DFT results

tetragonal hafnium oxide, substitutional nitrogen impurity at the oxygen site; DD-RSH-CAM; shortest N–O separation, defect charge +5 1.21 Å; displacement of N from the lattice site in charge state +5 1.28 Å; shortest N–O separation, defect charge +4 1.31 Å; displacement of N from the lattice site in charge state +4 0.32 Å; shortest N–O separation, defect charge +3 1.38 Å; displacement of N from the lattice site in charge state +3 1.52 Å
C-type yttrium oxide, substitutional nitrogen impurity at the oxygen site; hybrid DFT (HSE06); shortest N–O separation, defect charge +3 1.26 Å; displacement of N from the lattice site in charge state +3 1.10 Å; shortest N–O separation, defect charge +2 1.38 Å; displacement of N from the lattice site in charge state +2 0.95 Å; shortest N–Y separation, defect charge 0 2.29 Å; displacement of N from the lattice site in charge state 0 0.09 Å
wurtzite beryllium oxide, substitutional nitrogen impurity at the oxygen site; DD-RSH-CAM; shortest N–O separation, defect charge +2 1.42 Å; displacement of N from the lattice site in charge state +2 0.74 Å; shortest N–Be separation, defect charge +1 1.71 Å; displacement of N from the lattice site in charge state +1 0.22 Å; shortest N–Be separation, defect charge 0 1.65 Å; displacement of N from the lattice site in charge state 0 0.15 Å
YAG (Y3Al5O12) (Ia-3d), N on O's site; hybrid DFT (HSE06); shortest N–O separation, defect charge +5 1.21 Å; displacement of N from the lattice site in charge state +5 1.49 Å; shortest N–O separation, defect charge +4 1.31 Å; displacement of N from the lattice site in charge state +4 1.42 Å; shortest N–O separation, defect charge +2 1.40 Å; displacement of N from the lattice site in charge state +2 0.69 Å
tetragonal PbTiO3 (P4mm), N on O's site, on the 2c site with 2 Ti neighbours at a mean 1.97 Å; DD-RSH-CAM; shortest N–O separation, defect charge +3 1.21 Å; displacement of N from the lattice site in charge state +3 0.24 Å; shortest N–O separation, defect charge +2 1.31 Å; displacement of N from the lattice site in charge state +2 0.17 Å; shortest N–Ti separation, defect charge -1 1.93 Å; displacement of N from the lattice site in charge state -1 0.05 Å
alpha-alumina (No. 167), nitrogen interstitial; hybrid DFT (HSE06); shortest N–O separation, defect charge +3 1.41 Å; shortest N–O separation, defect charge 0 1.36 Å; shortest N–O separation, defect charge -1 1.48 Å
rutile tin dioxide, nitrogen interstitial; hybrid DFT (HSE06); shortest N–O separation, defect charge +3 1.25 Å; shortest N–O separation, defect charge +2 1.33 Å; shortest N–O separation, defect charge +1 1.20 Å; shortest N–O separation, defect charge 0 1.32 Å
anatase titanium dioxide, nitrogen interstitial; DD-RSH-CAM (remark: this charge state isn't settled); shortest N–O separation, defect charge +5 1.21 Å; shortest N–O separation, defect charge +3 1.23 Å; shortest N–O separation, defect charge +2 1.36 Å; shortest N–O separation, defect charge -1 1.43 Å
tetragonal barium titanate (No. 99), substitutional nitrogen impurity at the oxygen site, Wyckoff position 2c, coordinated by 2 Ti at an average distance of 1.99 Å; hybrid DFT (HSE06) (remark: the perfect host is probably unstable at 0 K); shortest N–O separation, defect charge +2 1.34 Å; displacement of N from the lattice site in charge state +2 0.21 Å; shortest N–Ti separation, defect charge -1 1.86 Å; displacement of N from the lattice site in charge state -1 0.03 Å
α-quartz GeO2 (P3121), interstitial N; DFT (r2SCAN) (remark: this charge state isn't settled); shortest N–O separation, defect charge +3 1.22 Å; shortest N–O separation, defect charge +1 1.19 Å; shortest N–O separation, defect charge 0 1.27 Å; shortest N–O separation, defect charge -1 1.41 Å
HfZrO$_4$ (HZO) (No. 4), substitutional nitrogen impurity at the oxygen site, chemically ordered alloy, host site 2a with 2 Zr/1 Hf/1 O coordination, d$_{avg}$ = 2.21 Å; DFT (r2SCAN); shortest N–O separation, defect charge +5 1.29 Å; displacement of N from the lattice site in charge state +5 1.88 Å; shortest N–O separation, defect charge +4 1.34 Å; displacement of N from the lattice site in charge state +4 1.58 Å
tetragonal zirconia, nitrogen interstitial; DD-RSH-CAM (remark: this charge state isn't settled); shortest N–O separation, defect charge +3 1.21 Å; shortest N–O separation, defect charge +1 1.41 Å; shortest N–O separation, defect charge -1 1.45 Å
monoclinic gallium oxide, nitrogen interstitial; DD-RSH-CAM; shortest N–O separation, defect charge +3 1.18 Å; shortest N–O separation, defect charge +1 1.21 Å; shortest N–O separation, defect charge 0 1.31 Å
WO3 (P21/c), interstitial N; DD-RSH-CAM; shortest N–O separation, defect charge +3 1.20 Å; shortest N–O separation, defect charge +1 1.16 Å; shortest N–O separation, defect charge 0 1.26 Å